{"compound": "CdCl2", "space_group": "R-3m", "method": "r²SCAN+D4", "static dielectric constant": 6.4}
{"compound": "LiHCl2", "space_group": "Pmn21", "method": "r²SCAN, from the elastic constants", "polycrystalline longitudinal sound velocity [km s⁻¹]": 4.02, "vt (polycrystal) [km s⁻¹]": 2.48, "elastic Debye temperature [K]": 311}
{"compound": "LuIrSi", "space_group": "#62", "system": "temperature: 1200", "method": "PET-MAD, by classical dynamics at 300 K", "linear thermal expansion coefficient at 300 K from molecular dynamics with a universal interatomic potential [×10⁻⁶ K⁻¹]": 10.0}
{"compound": "Rb2ZrTe2Se", "space_group": "#36", "method": "r²SCAN+rVV10, at 0 K, by one route", "Ps [μC cm⁻²]": 7.5}
{"compound": "BiOI (bismuth(III) oxyiodide)", "space_group": "#12", "system": "gap: HSE06, wavelength: 589, thickness: 500", "method": "r²SCAN+D4", "computed Kane parameter Ep for the transition across the lowest direct bandgap [eV]": 0.00}
{"compound": "ScPS4 (scandium thiophosphate)", "space_group": "#125", "method": "r²SCAN", "high-frequency dielectric constant": 6.32}
{"compound": "CaMg2N2", "space_group": "P-3m1", "system": "temperature: 300, carriers: holes, doping: 19", "method": "r²SCAN", "μh (AMSET, 300 K, second-best axis) [cm²/(V s)]": 10, "relative contribution of polar optical phonons to hole scattering in the pure crystal at 300 K [%]": 92, "μp from AMSET at 300 K and 10¹⁹ holes/cm³ [cm²/(V s)]": 16, "p-type conductivity at p = 10¹⁹ cm⁻³ and 300 K (AMSET) [S/cm]": 26, "peak p-type ZT at 300 K with an assumed lattice thermal conductivity": 0.41, "hole deformation potential Ξh [eV]": 3.2}
{"compound": "Cs2PdI2Cl4", "space_group": "#139", "method": "r²SCAN", "volumetric mass density [g/cm3]": 4.22, "energy above the convex hull of competing phases [meV/atom]": -21, "crystal binding energy relative to isolated atoms [eV atom⁻¹]": 2.77}
{"compound": "ordered PtSe0.5S0.5", "space_group": "#115", "system": "temperature: 300, doping: 20", "method": "a constant relaxation time in r²SCAN with spin-orbit coupling", "S (n-type, 10²⁰ cm⁻³, 300 K, constant τ) [μV K⁻¹]": -117, "Seebeck coefficient at 300 K and a hole concentration of 10²⁰ cm⁻³ in the constant relaxation time approximation [μV K⁻¹]": 195}
{"compound": "AgAuS", "space_group": "Fd-3m", "method": "r²SCAN+rVV10", "computed smallest direct band-gap energy Eg,dir [eV]": 2.00}
{"compound": "PrSn3", "space_group": "#221", "method": "r²SCAN", "bulk modulus B [GPa]": 60}
{"compound": "Ca4Mg3H14", "space_group": "P-62m", "method": "the Bethe-Salpeter equation (on r²SCAN's bands)", "total oscillator strength of the lowest bright exciton [per nm³]": 0.80, "exciton singlet–triplet splitting [meV]": 125.0, "oscillator strength of the first bright exciton along its strongest polarization direction [per nm³]": 1.2, "BSE binding energy of the lowest singlet exciton [eV]": 0.537, "splitting between the lowest singlet and the lowest bright exciton [meV]": 0.000, "offset above S1 of the lowest singlet exciton that is not optically dark [meV]": 0.000}